When atomic sulfur adsorbed on the silicon-terminated (10-12) surface of TaSi2 (1.0 S atoms per nm², energetically preferred site) is calculated with rev-vdW-DF2, the largest displacement of a host atom is 0.96 Å and the strain energy of the host lattice is 0.59 eV. We ran ωB97X-D3(BJ) on the pre-reactive complex for the protonolysis reaction BCl3 + (CH3)3CNH2 → BCl2NHC(CH3)3 + HCl in the gas phase (singlet state) and found that its entropy at 298 K and 1 bar relative to the separated reactants is -174.0 J/(mol K) and its total Hirshfeld charge on the first reactant's atoms is -0.41 e. When one Ar atom in amorphous phase of La2Si2O7 (deepest energy well in a single cell, centered 1.57 Å from the closest atom of the undisturbed matrix, with a closest contact of 3.03 Å between Ar and O) is calculated with rev-vdW-DF2 on r2SCAN+rVV10 geometries (remark: not checked against measurements; a learned potential made the glass; bonds of the glass change), the solution energy (from the free gas, negative if bound) is 0.67 eV. We ran optB88-vdW//rev-vdW-DF2 on the reaction SiH3Cl* → SiH3* + Cl* on Si-terminated CoSi2(111) precovered with 1.3 iPr-amd per nm² (1.49 nm² cell, iPr-amd: N,N'-diisopropylacetamidinate) (remark: the same calculation in rev-vdW-DF2 missed its lab check on clean surfaces' barriers; the clean surface's cell may differ in width; it binds differently on the clean surface) and found that its energy of the transition state less that on the clean surface, both relative to the gas is -0.04 eV. We ran r2SCAN ΔSCF on HSE06 geometries on an O atom (bonded to 2 Al at 1.77 to 1.82 Å and 1 In at 2.32 Å; bonded to the added In; 1.8 Å into the amorphous Al2O3 from the interface) at In on Al's site (charge 0; 2.1 Å into the amorphous Al2O3 from the interface) in a stack of a-Al2O3-coated a-InGaZn4O7 (remark: atoms' shifts narrowly missed their lab check; one small model of the interface) and found that its core-level O 1s binding-energy shift (relative to the same atom without the defect) is 0.40 eV. When an O atom (bonded to 2 In and 2 Zn; 3.23 Å from the defect) at interstitial H (charge +1; as a hydroxyl; nearest metals In at 2.4 Å, In at 2.4 Å, Ga at 2.4 Å, Zn at 2.6 Å and Zn at 3.2 Å) in amorphous oxide with a metal composition of In:Ga:Zn = 3:1:2 is calculated with LAK on r2SCAN geometries (remark: such values missed their lab check; a learned potential made the glass), the quadrupole coupling C_Q of ¹⁷O is -2.15 MHz. When W on Al's site in GaAl3P4 (P-43m) (an ordered alloy) is calculated with HSE06 hybrid DFT, the distance from the W atom to its nearest neighbour, P (charge +2) is 2.33 Å, the displacement of the W atom from the lattice site (charge +2) is 0.02 Å, the distance from the W atom to its nearest neighbour, P (charge 0) is 2.36 Å, the displacement of the W atom from the lattice site (charge 0) is 0.01 Å, the distance from the W atom to its nearest neighbour, P (charge -1) is 2.34 Å and the displacement of the W atom from the lattice site (charge -1) is 0.01 Å. We ran HSE06 hybrid DFT on a Mg-on-Si substitution next to a F-on-O substitution in quartz (O2Si) (P3221, trigonal) (total spin moment of 1 μB in the 0 charge state and 0 μB in the -1 charge state) (remark: the carrier changes its orbital on the way; such barriers missed their lab check, and real ones can be far lower) and found that its classical capture barrier from the configuration-coordinate curves (electron capture at charge 0) is 2.05 eV. We ran DD-PBE0 on HSE06 geometries on an interstitial Cr atom next to Ga at a substitutional site in Si-I (charge 0, spin 5/2, about C3v symmetry, nucleus: Si with 4 Si at 2.36 Å, 4.53 Å from the atom with the most spin, mean of 3 alike) (remark: the isotropic part lacks core polarization) and found that its isotropic ²⁹Si hyperfine coupling a is -3.53 MHz and its axial ²⁹Si hyperfine coupling b (A∥ = a + 2b) is -0.18 MHz. We ran r2SCAN+rVV10 on the ligand transfer F* + Hacac → acac* + HF, which hands acac to a top Sc atom (originally bonded to 6 F) on ScF3(100) surface at a six-coordinate site (1.62 nm^2 surface supercell) (remark: this method missed its lab check on barriers; a higher saddle may lie on the way; a lower path may exist; the barrier may be largely the molecule's release from another site; the saddle covers only part of the step) and found that its activation barrier (from the adsorbed state) is 0.69 eV, its transition-state energy (relative to the separated reactants) is -1.20 eV and its reverse barrier (from the adsorbed products) is 0.06 eV. We ran transition-state theory on r2SCAN on r2SCAN+rVV10 geometries on one Xe atom in amorphous TiSi2O6 (remark: not checked against measurements; a learned potential made the glass; uncertain by an order of magnitude or more; a real film may be far more permeable) and found that its log10 of the permeability in mol/(m s Pa) (dilute gas, 25 °C, median over 5 cells) is -67.8, its log10 of the permeability in mol/(m s Pa) (dilute gas, 200 °C, median over 5 cells) is -48.1, its log10 of the permeability in mol/(m s Pa) (dilute gas, 400 °C, median over 5 cells) is -38.1 and its log10 of the permeability in mol/(m s Pa) (dilute gas, 900 °C, median over 5 cells) is -28.0. When the aqueous cleavage of the Sn-O bond of Sn(OH)3-OIn(OH)2(H2O) (a cluster model of an oxide of In, Ga, Zn or Sn, such as IGZO or ITO) by H2O2 (keeping its O-O bond) (3 extra explicit H2O, [etchant] = 1 M, incoming ligand coordinates to the metal first) is calculated with r2SCAN-D4/SMD//B3LYP-D4 (remark: this method missed its lab check; includes the metal's uptake of water; the metal may hold too few waters; forms with a further bridge, which can be much lower, were left out), the Gibbs energy of the reactant complex relative to the separated reactants (25 °C) is -105.6 kJ/mol, the Gibbs energy of the first transition state relative to the separated reactants (Sn-O forms and H transfer, 25 °C) is -84.6 kJ/mol, the Gibbs energy of the intermediate relative to the separated reactants (with the bond whole and a new group other than water on the metal, 25 °C) is -116.2 kJ/mol, the Gibbs energy of the second transition state relative to the separated reactants (Sn-O breaks, 25 °C) is -65.2 kJ/mol and the Gibbs energy of the product complex relative to the separated reactants (25 °C) is -81.6 kJ/mol. We ran transition-state theory on r2SCAN+rVV10 with PBEsol's prefactor on a single Ag adatom at a close-packed step of Rh(100) (remark: this method missed its lab check on barriers; the program warned about an electronic state; the slab's magnetism may be an artefact) and found that its rate per path of hopping along the step's foot (25 °C) is 1.4e+07 s⁻¹, its rate per path of hopping along the step's foot (100 °C) is 1.6e+08 s⁻¹, its rate per path of hopping along the step's foot (250 °C) is 2.7e+09 s⁻¹ and its rate per path of hopping along the step's foot (400 °C) is 1.3e+10 s⁻¹. We ran RPBE on a single Nb adatom on Ru(0001), with a quarter layer of O in hcp hollows (2×2) (with any surface reaction taken into account) (remark: the same calculation in r2SCAN+rVV10 missed its lab check; it reacts with the surface, and a lower structure may well be missing) and found that its binding energy against the free atom (positive if bound) is 7.27 eV. When the band of the rock of CH3 bonded to N (mixed with the rock of CH3 bonded to C; the lower in wavenumber of 2 such; 4 modes per cell) at the reacting site after the step Hf(NEtMe)4 → Hf(NEtMe)3* + NEtMe* on clean germanium (100) surface with p(2×2) dimer buckling (supercell cross-section 1.3 nm²) is calculated with rev-vdW-DF2 (remark: not checked against measurements; the product may have lower forms), the infrared intensity (per cell, field normal to the surface) is 1.3 km/mol. When Hf(NMe2)4 adsorbed on diamond(111), with one H on each top C atom (1.14 intact molecules per nm²) is calculated with r2SCAN+rVV10, the net Bader charge on the adsorbate is -0.03 e and the vacuum level shift on adsorption is -0.08 eV. We ran HSE06 hybrid DFT on N_O point defect close to the interface of amorphous Al2O3 on amorphous InGa3Zn2O8 (z = 1.2 Å into a-Al2O3 (z = 0 at interface 1), bonding neighbors: 2 Al, 1 Ga) (remark: one site in one model; this method missed its lab check) and found that its isotropic N-14 hyperfine coupling of the atom with the most spin (charge state +4) is 17.2 MHz. When an In atom (neighbours O at 2.08, 2.19, 2.19, 2.21, 2.27 and 2.47 Å; nearest metal Ga at 3.12 Å; 3.1 Å from the defect) at interstitial H (charge +1; as a hydroxyl; nearest metals Ga at 2.4 Å, In at 2.6 Å, In at 2.7 Å, In at 2.9 Å and Ga at 3.1 Å) in amorphous In-Ga oxide (In:Ga = 1:2) is calculated with LAK on r2SCAN geometries (remark: such values missed their lab check, which had only other elements; a learned potential made the glass; the sign means little, as η is near 1), the quadrupole coupling C_Q of ¹¹⁵In is -217 MHz and the field-gradient asymmetry η is 1. When polar orthorhombic (Pca21) Hf0.5Zr0.5O2 ((011) film at +3% biaxial strain, one quasi-random Hf16Zr16O64 cell, uniform polarization reversal with the polar and spacer layers swapping roles) is calculated with GGA-PBEsol (remark: the same calculation in r2SCAN+rVV10 missed its lab check; real films switch at far lower fields), the intrinsic coercive field from the path's steepest slope (forward) is 8.8 MV/cm and the intrinsic coercive field from the path's steepest slope (backward) is 8.6 MV/cm. When the aqueous equilibrium [Ta(H2PO4)2(OH)3(H2O)] ⇌ [Ta(HPO4)(H2PO4)(OH)3]⁻ + H2O + H⁺ (ligand, in any protonation state: phosphate) is calculated with r2SCAN-D4/SMD//B3LYP-D4 with no outer waters and a literature proton hydration energy (remark: the same calculation in ωB97M-V/SMD missed its lab check; the method's mean absolute error on like measurements is 4.0 log units), the pKa at 25 °C is 1.9. When an ordered monolayer of the thiol C10H5F17S (R-SH → RS* + H*, R = 1H,1H,2H,2H-perfluorodecyl, H* on a surface anion) on bare tetragonal SrTiO3(001), SrO-ended (1-molecule cell, 3.3 molecules/nm²) is calculated with BEEF-vdW on rev-vdW-DF2 geometries (remark: this kind of calculation missed its lab check; such changes were mostly too negative), the change in work function on coating (the step in the vacuum level, with no band bending) is 4.34 eV. We ran HSE06 hybrid DFT on a Li-on-Ga substitution next to a B-on-Ga substitution in wurtzite GaN (total spin moment of 1 μB in the -1 charge state and 0 μB in the -2 charge state) (remark: such energies were too low in their lab check) and found that its vertical emission energy if radiative (electron capture at charge -1) is 0.96 eV, its vertical photoionization energy (electron release from charge -2) is 2.53 eV, its vertical emission energy if radiative (hole capture at charge -2) is 0.69 eV and its vertical photoionization energy (hole release from charge -1) is 2.25 eV. When the recoil ejection of MoH from the surface of pristine Mo(110) after an uptake of 7.2 H atoms nm⁻² (outward-normal kick to the whole MoH group incl. shared ligands, 10 Mo-Mo, 1 Mo-H and 2 H-Mo bonds to the surface, Mo 1.11 Å below the highest atom, 0.84 nm² cell, 0 K, single trajectory at 8.089 eV recoil, departing fragment = kicked atoms plus ligands still attached, minus any that broke away) is calculated with r2SCAN molecular dynamics, the rise of the departing fragment (at 145.93 fs) is 3.50 Å and the rise of the departing fragment (at 196.18 fs) is 4.01 Å. We ran r2SCAN ΔSCF on HSE06 geometries on a Hf atom (bonded to 6 O at 1.93 to 2.57 Å; 4.6 Å from the defect's centre; 1.4 Å into the orthorhombic Hf0.5Zr0.5O2 from the interface) at an O vacancy with added H (charge +3; 1.4 Å into the amorphous SiO2 from the interface) in a stack of orthorhombic Hf0.5Zr0.5O2(100) on amorphous SiO2 (remark: atoms' shifts narrowly missed their lab check; one small model of the interface; the alloy is an ordered stand-in; includes a wider rearrangement of the stack; atoms move off their sites; the passivant doesn't stay bonded at the defect; the frozen core made Hf's shifts 21% too large in test molecules) and found that its core-level Hf 4f binding-energy shift (relative to the mean line inside the orthorhombic Hf0.5Zr0.5O2 without the defect) is 0.35 eV.